{"compound": "SnGeSSe", "space_group": "Pmc21", "system": "sheet, 3 layers", "method": "rev-vdW-DF2", "mean nearest-neighbour (NN) spacing [Å]": 2.566, "separation of the outermost nuclei along the surface normal [Å]": 13.78, "average interlayer distance d [Å]": 5.468}
{"compound": "GaIn4PAs4", "space_group": "R3m", "system": "(11-20) slab, slab thickness = 6.3 Å", "method": "DFT (PBEsol)", "mean nearest-neighbour (NN) spacing [Å]": 2.543, "z_max − z_min of the slab's atomic positions [Å]": 4.858, "shortest interatomic distance d_min [Å]": 2.314}
{"compound": "Pb6S5Se", "space_group": "P-3m1", "system": "(10-10) slab, slab thickness = 3.6 Å", "method": "DFT (PBEsol)", "mean nearest-neighbour (NN) spacing [Å]": 2.629, "z_max − z_min of the slab's atomic positions [Å]": 3.063, "shortest interatomic distance d_min [Å]": 2.523}
{"compound": "Ga3AsSb2", "space_group": "I-4m2", "system": "(1 0 0) slab, slab thickness = 4.2 Å", "method": "r2SCAN meta-GGA", "mean nearest-neighbour (NN) spacing [Å]": 2.513, "z_max − z_min of the slab's atomic positions [Å]": 3.176, "shortest interatomic distance d_min [Å]": 2.387}
{"compound": "Al2NP", "space_group": "R3m", "system": "(11-20) surface, 8.6 Å film", "method": "DFT (PBEsol)", "mean nearest-neighbour (NN) spacing [Å]": 1.984, "z_max − z_min of the slab's atomic positions [Å]": 7.987, "shortest interatomic distance d_min [Å]": 1.814}
{"compound": "Cu2AgCo2", "space_group": "C2/m", "system": "(0 0 1) slab, slab thickness = 4.3 Å", "method": "DFT (PBEsol)", "mean nearest-neighbour (NN) spacing [Å]": 2.434, "z_max − z_min of the slab's atomic positions [Å]": 3.148, "shortest interatomic distance d_min [Å]": 2.407}
{"compound": "Cu2Ni", "system": "(010) surface slab, ~7 Å thick, outermost Cu replaced by Al", "method": "DFT (PBE)", "mean nearest-neighbour (NN) spacing [Å]": 2.387, "separation of the outermost nuclei along the surface normal [Å]": 5.417, "distance from a substituted site to the nearest host atom in the film [Å]": 2.360}
{"compound": "GaInSb2", "space_group": "Cm", "system": "(0 1 0) slab, slab thickness = 5.7 Å", "method": "DFT (PBEsol)", "mean nearest-neighbour (NN) spacing [Å]": 2.908, "z_max − z_min of the slab's atomic positions [Å]": 3.558, "shortest interatomic distance d_min [Å]": 2.868}
{"compound": "WGeSi", "space_group": "I4mm", "system": "(1 0 0) slab, slab thickness = 4.9 Å", "method": "DFT (PBEsol)", "mean nearest-neighbour (NN) spacing [Å]": 2.511, "z_max − z_min of the slab's atomic positions [Å]": 3.558, "shortest interatomic distance d_min [Å]": 2.419}
{"compound": "ReMoS4", "space_group": "C2/m", "system": "atomically thin sheet, 1L nanosheet", "method": "PBE+D3(BJ)", "mean nearest-neighbour (NN) spacing [Å]": 2.389, "separation of the outermost nuclei along the surface normal [Å]": 3.308, "cell length a [Å]": 3.099, "lattice parameter b [Å]": 5.490}
{"compound": "TaSiC2", "space_group": "P3m1", "system": "(11-20) slab, slab thickness = 4.8 Å", "method": "DFT (PBE)", "mean nearest-neighbour (NN) spacing [Å]": 1.898, "z_max − z_min of the slab's atomic positions [Å]": 3.367, "shortest interatomic distance d_min [Å]": 1.817}
{"compound": "aluminium trichloride", "space_group": "C2/m", "system": "atomically thin sheet, 1L nanosheet", "method": "r²SCAN+D3(BJ)", "mean nearest-neighbour (NN) spacing [Å]": 2.319, "separation of the outermost nuclei along the surface normal [Å]": 2.651, "cell length a [Å]": 5.918}
{"compound": "SnHgN2", "space_group": "P3m1", "system": "(11-20) slab, slab thickness = 5.3 Å", "method": "DFT (PBEsol)", "mean nearest-neighbour (NN) spacing [Å]": 2.044, "z_max − z_min of the slab's atomic positions [Å]": 3.874, "shortest interatomic distance d_min [Å]": 1.958}
{"compound": "Ga2CaGeTe", "space_group": "P6_3mc", "system": "(11-20) slab, slab thickness = 4.2 Å", "method": "DFT (PBE)", "mean nearest-neighbour (NN) spacing [Å]": 2.640, "z_max − z_min of the slab's atomic positions [Å]": 2.622, "shortest interatomic distance d_min [Å]": 2.433}
{"compound": "Pt2HfSe5Te", "space_group": "Cm", "system": "(0 1 0) slab, slab thickness = 5.6 Å", "method": "DFT (PBEsol)", "mean nearest-neighbour (NN) spacing [Å]": 2.473, "z_max − z_min of the slab's atomic positions [Å]": 4.573, "shortest interatomic distance d_min [Å]": 2.376}
{"compound": "PdAuSn2", "space_group": "P-3m1", "system": "(11-20) surface, 4.2 Å film", "method": "DFT (PBE)", "mean nearest-neighbour (NN) spacing [Å]": 2.720, "z_max − z_min of the slab's atomic positions [Å]": 2.939, "shortest interatomic distance d_min [Å]": 2.693}
{"compound": "tungsten monophosphide", "space_group": "I4_1md", "system": "(1 1 0) slab, slab thickness = 4.5 Å", "method": "DFT (PBEsol)", "mean nearest-neighbour (NN) spacing [Å]": 2.418, "z_max − z_min of the slab's atomic positions [Å]": 3.673, "shortest interatomic distance d_min [Å]": 2.375}
{"compound": "Pt2Mo-type Ni2V", "space_group": "Immm", "system": "(1 0 0) slab, slab thickness = 7.5 Å", "method": "r2SCAN meta-GGA", "mean nearest-neighbour (NN) spacing [Å]": 2.385, "z_max − z_min of the slab's atomic positions [Å]": 6.059, "shortest interatomic distance d_min [Å]": 2.302}
{"compound": "platinum diarsenide", "space_group": "P-3m1", "system": "(11-20) slab, slab thickness = 7.2 Å", "method": "DFT (PBE)", "mean nearest-neighbour (NN) spacing [Å]": 2.469, "z_max − z_min of the slab's atomic positions [Å]": 5.442, "shortest interatomic distance d_min [Å]": 2.449}
{"compound": "GaZr2", "space_group": "I4/mcm", "system": "(1 0 1) slab, slab thickness = 4.2 Å", "method": "DFT (PBEsol)", "mean nearest-neighbour (NN) spacing [Å]": 2.792, "z_max − z_min of the slab's atomic positions [Å]": 2.530, "shortest interatomic distance d_min [Å]": 2.783}
{"compound": "CuBaTeF", "space_group": "P4/nmm", "system": "(1 0 0) slab, slab thickness = 4.3 Å", "method": "DFT-LDA", "mean nearest-neighbour (NN) spacing [Å]": 2.523, "z_max − z_min of the slab's atomic positions [Å]": 3.550, "shortest interatomic distance d_min [Å]": 2.506}
{"compound": "Zn5S3Se2", "space_group": "R3m", "system": "(11-20) slab, slab thickness = 7.6 Å", "method": "DFT-LDA", "mean nearest-neighbour (NN) spacing [Å]": 2.278, "z_max − z_min of the slab's atomic positions [Å]": 6.420, "shortest interatomic distance d_min [Å]": 2.213}
{"compound": "MoTiSi4", "space_group": "F222", "system": "(1 1 0) slab, slab thickness = 8.1 Å", "method": "DFT (PBEsol)", "mean nearest-neighbour (NN) spacing [Å]": 2.480, "z_max − z_min of the slab's atomic positions [Å]": 7.275, "shortest interatomic distance d_min [Å]": 2.424}
{"compound": "CoNaOTe", "space_group": "R3m", "system": "(11-20) slab, slab thickness = 6.5 Å", "method": "DFT (PBEsol)", "remark": "doubtful: the cells may differ in a second way, such as a distortion that only some of them made, so their differences needn't come from the stated change", "mean nearest-neighbour (NN) spacing [Å]": 2.107, "z_max − z_min of the slab's atomic positions [Å]": 7.590, "shortest interatomic distance d_min [Å]": 1.790}
{"compound": "CuYOTe", "space_group": "P3m1", "system": "(11-20) slab, slab thickness = 4.0 Å", "method": "DFT (PBE)", "mean nearest-neighbour (NN) spacing [Å]": 2.201, "z_max − z_min of the slab's atomic positions [Å]": 3.485, "shortest interatomic distance d_min [Å]": 2.056}
{"compound": "B20 manganese silicide", "system": "(0 0 1) slab, slab thickness = 4.5 Å", "method": "DFT (PBE)", "mean nearest-neighbour (NN) spacing [Å]": 2.358, "z_max − z_min of the slab's atomic positions [Å]": 3.040, "shortest interatomic distance d_min [Å]": 2.329}
{"compound": "C49 TiSi2", "space_group": "Cmcm", "system": "(100) surface, 7.1 Å film", "method": "DFT (PBE)", "mean nearest-neighbour (NN) spacing [Å]": 2.478, "z_max − z_min of the slab's atomic positions [Å]": 5.486, "shortest interatomic distance d_min [Å]": 2.408}
{"compound": "indium(II) sulfide", "space_group": "Pnnm", "system": "(0 1 0) slab, slab thickness = 5.3 Å", "method": "DFT (PBE)", "mean nearest-neighbour (NN) spacing [Å]": 2.651, "z_max − z_min of the slab's atomic positions [Å]": 2.747, "shortest interatomic distance d_min [Å]": 2.651}
{"compound": "TiSiGe", "space_group": "Fdd2", "system": "(1 0 0) slab, slab thickness = 4.9 Å", "method": "DFT (PBEsol)", "mean nearest-neighbour (NN) spacing [Å]": 2.353, "z_max − z_min of the slab's atomic positions [Å]": 3.250, "shortest interatomic distance d_min [Å]": 2.284}
{"compound": "beta-indium(II) selenide", "space_group": "P6_3/mmc", "system": "atomically thin sheet, 3 layers thick", "method": "PBE+D3(BJ)", "mean nearest-neighbour (NN) spacing [Å]": 2.661, "separation of the outermost nuclei along the surface normal [Å]": 22.12, "average interlayer distance d [Å]": 8.372}
{"compound": "Sr2PbO4-type dicadmium stannate", "system": "(0 1 0) slab, slab thickness = 14.9 Å", "method": "DFT (PBEsol)", "mean nearest-neighbour (NN) spacing [Å]": 2.112, "z_max − z_min of the slab's atomic positions [Å]": 13.64, "shortest interatomic distance d_min [Å]": 2.048}
{"compound": "Ta2AsP", "space_group": "P-6m2", "system": "(11-20) surface, 6.7 Å film", "method": "DFT (PBE)", "mean nearest-neighbour (NN) spacing [Å]": 2.506, "z_max − z_min of the slab's atomic positions [Å]": 5.736, "shortest interatomic distance d_min [Å]": 2.455}